Calculated properties

Q: What does r²SCAN give for CsCuF3 [Pbcn, orthorhombic]?
A: The mass density is 4.61 g/cm³, the energy above the lowest-energy combination of other phases is 17 meV atom⁻¹ and the crystal binding energy relative to isolated atoms is 3.78 eV/atom.

Q: What does r²SCAN give for CaAgBi [P63/mmc, hexagonal]?
A: The mass density is 7.23 g/cm³, the energy above the lowest-energy combination of other phases is 40 meV atom⁻¹, the crystal binding energy relative to isolated atoms is 3.02 eV/atom and the electronic density of states at the Fermi level N(EF) is 0.03 per eV per atom.

Task: estimate the GGA-PBE result for K3BO3 [P-1, triclinic].
Answer: mass density 2.17 g/cm³ and crystal binding energy relative to isolated atoms 4.50 eV/atom

Q: What does r2SCAN+rVV10 give for CsKAg2Te2 [P-3m1, trigonal]?
A: The mass density is 5.30 g/cm³, the energy above the lowest-energy combination of other phases is -1 meV atom⁻¹ and the crystal binding energy relative to isolated atoms is 2.93 eV/atom.

Task: estimate the r²SCAN result for ditantalum nitride [P-31m, trigonal].
Answer: mass density 15.67 g/cm³, energy above the lowest-energy combination of other phases -111 meV atom⁻¹, crystal binding energy relative to isolated atoms 7.94 eV/atom and electronic density of states at the Fermi level N(EF) 0.29 per eV per atom
In the lab, Ta2N (P63/mmc) shows a cohesive energy of 7.98 eV per atom (atomization enthalpy at 298 K, thermochemical cycle). In the lab, Ta2N (hexagonal, P63/mmc) shows a density of 15600 kg/m³.

Task: estimate the r2SCAN+rVV10 result for KNaLaNbO5 [P4/nmm].
Answer: mass density 4.53 g/cm³, energy above the lowest-energy combination of other phases -19 meV atom⁻¹ and crystal binding energy relative to isolated atoms 6.00 eV/atom

Q: What does r²SCAN give for Rb4Au7Sn2 [R-3m, rhombohedral]?
A: The mass density is 8.22 g/cm³, the crystal binding energy relative to isolated atoms is 2.96 eV/atom and the electronic density of states at the Fermi level N(EF) is 0.25 per eV per atom.

Task: estimate the GGA-PBE result for LaB3O6 [C2/c].
Answer: mass density 4.10 g/cm³, energy above the lowest-energy combination of other phases 3 meV atom⁻¹ and crystal binding energy relative to isolated atoms 6.93 eV/atom
Experiment gives it a density of 4.219 g/cm³ (single crystal, calculated from X-ray cell).

Task: estimate the r2SCAN+rVV10 result for K2LiCrBr6 [P-3m1].
Answer: mass density 3.61 g/cm³, energy above the lowest-energy combination of other phases 3 meV atom⁻¹ and crystal binding energy relative to isolated atoms 3.18 eV/atom

Task: estimate the r2SCAN+U result for Li2Fe2(PO4)(P2O7) [P1].
Answer: mass density 3.33 g/cm³ and energy above the lowest-energy combination of other phases 55 meV atom⁻¹

Q: What does GGA-PBE give for BaSn2F6 [P-3m1, trigonal]?
A: The mass density is 2.79 g/cm³, the energy above the lowest-energy combination of other phases is 40 meV atom⁻¹ and the crystal binding energy relative to isolated atoms is 4.47 eV/atom.

Task: estimate the GGA-PBE result for AgTaSiO5 [C2/c].
Answer: mass density 6.27 g/cm³, energy above the lowest-energy combination of other phases 24 meV atom⁻¹ and crystal binding energy relative to isolated atoms 6.13 eV/atom

Q: What does r²SCAN give for Tm2AgGe3 [P6/mmm, hexagonal]?
A: The mass density is 9.02 g/cm³, the energy above the lowest-energy combination of other phases is 151 meV atom⁻¹ and the electronic density of states at the Fermi level N(EF) is 0.35 per eV per atom.

Q: What does r²SCAN give for LuNiSi3 [Cmmm]?
A: The mass density is 6.76 g/cm³, the energy above the lowest-energy combination of other phases is -21 meV atom⁻¹, the crystal binding energy relative to isolated atoms is 5.27 eV/atom and the electronic density of states at the Fermi level N(EF) is 0.23 per eV per atom.

Task: estimate the r²SCAN result for Zr5Sn2Sb2 [Cmcm, orthorhombic].
Answer: mass density 7.75 g/cm³, crystal binding energy relative to isolated atoms 5.19 eV/atom and electronic density of states at the Fermi level N(EF) 0.31 per eV per atom

Task: estimate the GGA-PBE result for LiPt2Al4 [P4/mmm, tetragonal].
Answer: mass density 7.68 g/cm³, energy above the lowest-energy combination of other phases -14 meV atom⁻¹, crystal binding energy relative to isolated atoms 4.64 eV/atom and electronic density of states at the Fermi level N(EF) 0.32 per eV per atom

Q: What does r2SCAN+rVV10 give for CsPdThCl7 [Pm]?
A: The mass density is 3.99 g/cm³, the energy above the lowest-energy combination of other phases is 68 meV atom⁻¹ and the crystal binding energy relative to isolated atoms is 4.03 eV/atom.

Q: What does r²SCAN give for Ni2Be2Cd [I4/mmm, tetragonal] (spin-unpolarized)?
A: The mass density is 7.49 g/cm³, the crystal binding energy relative to isolated atoms is 3.73 eV/atom and the electronic density of states at the Fermi level N(EF) is 0.53 per eV per atom.

Q: What does r2SCAN+rVV10 give for alpha-PbF2 [Pnma]?
A: The mass density is 8.72 g/cm³ and the crystal binding energy relative to isolated atoms is 4.22 eV/atom.
As measured, it has a density of 8.37 g/cm³ (α, PbCl2 type, X-ray) and a cohesive energy of 244.2 kcal/mol (PbCl2 type).

Q: What does r²SCAN give for potassium ferrate(V) [Fmm2, orthorhombic]?
A: The mass density is 2.88 g/cm³ and the crystal binding energy relative to isolated atoms is 3.91 eV/atom.

Q: What does r²SCAN give for high-pressure cubic palladium(II) fluoride?
A: The mass density is 6.33 g/cm³, the energy above the lowest-energy combination of other phases is -107 meV atom⁻¹ and the crystal binding energy relative to isolated atoms is 3.37 eV/atom.
In experiments on PdF2 (phase not stated), the cohesive energy is 3.46 eV per atom (heats of formation). In experiments on PdF2 (tetragonal, P42/mnm), the density is 5.8 g/cm³.

Task: estimate the r2SCAN+rVV10 result for CsBaInThTe5 [Cmc21, orthorhombic].
Answer: mass density 5.81 g/cm³ and crystal binding energy relative to isolated atoms 4.05 eV/atom

Q: What does r²SCAN give for barium manganite [P-6m2, hexagonal]?
A: The mass density is 6.18 g/cm³, the energy above the lowest-energy combination of other phases is 5 meV atom⁻¹ and the crystal binding energy relative to isolated atoms is 5.37 eV/atom.
Experiment gives BaMnO3 (β, hexagonal, P63/mmc) a density of 6.11 g/cm³ (X-ray density).

Q: What does r2SCAN+rVV10 give for CsSrCl3 [Imma]?
A: The mass density is 3.12 g/cm³ and the crystal binding energy relative to isolated atoms is 4.02 eV/atom.

Q: What does r²SCAN give for RaTiO3 [P63mc, hexagonal]?
A: The mass density is 6.79 g/cm³, the energy above the lowest-energy combination of other phases is 84 meV atom⁻¹ and the crystal binding energy relative to isolated atoms is 6.14 eV/atom.

Task: estimate the r²SCAN result for ThMnCoSn2 [I4/mmm].
Answer: mass density 9.13 g/cm³, crystal binding energy relative to isolated atoms 4.38 eV/atom and electronic density of states at the Fermi level N(EF) 0.519 per eV per atom

Q: What does r²SCAN give for HfNiBC [P4/nmm, tetragonal]?
A: The mass density is 10.37 g/cm³, the crystal binding energy relative to isolated atoms is 6.89 eV/atom and the electronic density of states at the Fermi level N(EF) is 0.491 per eV per atom.

Task: estimate the GGA-PBE result for EuHfO3 [Pm-3m, cubic].
Answer: mass density 8.82 g/cm³, energy above the lowest-energy combination of other phases 67 meV atom⁻¹ and crystal binding energy relative to isolated atoms 6.77 eV/atom

Task: estimate the r2SCAN+rVV10 result for scandium(III) hydroxide [R-3, rhombohedral].
Answer: mass density 2.66 g/cm³, energy above the lowest-energy combination of other phases -6 meV atom⁻¹ and crystal binding energy relative to isolated atoms 4.92 eV/atom
Measurements on Sc(OH)3 (Im-3) find a density of 2.65 g/cm³.

Task: estimate the r²SCAN result for SrPd2Zn [R-3m, rhombohedral].
Answer: mass density 7.90 g/cm³, crystal binding energy relative to isolated atoms 3.53 eV/atom and electronic density of states at the Fermi level N(EF) 0.30 per eV per atom

Task: estimate the r²SCAN result for brownmillerite Sr2Fe2O5 [Ima2, orthorhombic].
Answer: mass density 5.02 g/cm³, energy above the lowest-energy combination of other phases -12 meV atom⁻¹ and crystal binding energy relative to isolated atoms 5.40 eV/atom

Q: What does r2SCAN+U+rVV10 give for AlMo(OH)6 [R3, rhombohedral]?
A: The mass density is 3.47 g/cm³ and the energy above the lowest-energy combination of other phases is 15 meV atom⁻¹.